First-principles data

With DFT-PBEsol, we obtain for yttrium orthoaluminate (YAlO3) (R32, #155) (-1.2% uniaxial strain parallel to [1-100]) an energy relative to the unstrained cell of 1.164 meV/atom and a uniaxial stress, positive in tension of -2.779 GPa. With SevenNet-l3i5 (machine-learned potential), we obtain for stishovite (SiO2) (P42/mnm) (+6.75% shear strain between [001] and [110]) an energy relative to the unstrained cell of 21.76 meV/atom and a shear stress of 12.79 GPa. Calculations on a 2D sheet of ZrPtSe3Te (+1% equibiaxial in-plane strain) with DFT-PBEsol yield an energy relative to the unstrained cell of 1.396 meV/atom and a mean in-plane stress, positive in tension of 0.705 N/m. With MACE-MPA-0 (machine-learned potential), we obtain for rutile titania (+1.5% (001) biaxial strain) an energy relative to the unstrained cell of 4.735 meV/atom and a mean in-plane stress, positive in tension of 4.616 GPa. With MACE-MPA-0 (machine-learned potential), we obtain for Ta7W (Im-3m, #229) (+4.5% (001) biaxial strain) an energy relative to the unstrained cell of 42.22 meV/atom and a mean in-plane stress, positive in tension of 7.376 GPa. Calculations on GeSi2O6 (C222) (-0.8% biaxial strain in the (001) plane) with DFT-PBEsol yield an energy relative to the unstrained cell of 0.739 meV/atom and a mean in-plane stress, positive in tension of -0.926 GPa. With CHGNet 0.3.0 (machine-learned potential), we obtain for Ag2Cu3NiSn2 (Amm2, #38) (+1% (001) biaxial strain) an energy relative to the unstrained cell of 0.653 meV/atom and a mean in-plane stress, positive in tension of 0.630 GPa. With DFT-PBE, we obtain for Cu6GaBi (P-6m2, #187) (-1% (0001) biaxial strain) (remark: doubtful) an energy relative to the unstrained cell of 1.082 meV/atom. Calculations on cubic BaTiO3 (Pm-3m) (+0.5% uniaxial strain along [110]) with rigid-ion Morse (force field) yield an energy relative to the unstrained cell of 0.229 meV/atom and a uniaxial stress, positive in tension of 1.139 GPa. Calculations on Ti2SiGe (C2/m, #12) (+2.4% (001) biaxial strain) with DFT-PBE (remark: doubtful) yield an energy relative to the unstrained cell of 8.313 meV/atom. Calculations on Sr2AlSbO6 (Fm-3m) (+2.25% uniaxial strain along [110]) with PET-OMat-S (machine-learned potential) yield an energy relative to the unstrained cell of 4.741 meV/atom and a uniaxial stress, positive in tension of 5.507 GPa. Calculations on double perovskite Ba2CoMoO6 (-1% (001) biaxial strain) with SevenNet-l3i5 (machine-learned potential) yield an energy relative to the unstrained cell of -0.584 meV/atom and a mean in-plane stress, positive in tension of 0.123 GPa.